With r2SCAN with HSE06 band edges, we obtain for substitutional Mg on the Na site (Mg_Na) in KNa2O(OH) (space group No. 107) a (+1/0) defect level above the top of the valence band of 3.80 eV and a (+1/0) defect level below the bottom of the conduction band of 0.04 eV.
Calculations on the (001) surface of BaIrZnGa2 (space group P4/mmm) (ending in half a plane of BaZn over IrGa2) with r2SCAN yield an isotropic surface stress f (tensile positive) of 1.6 N/m.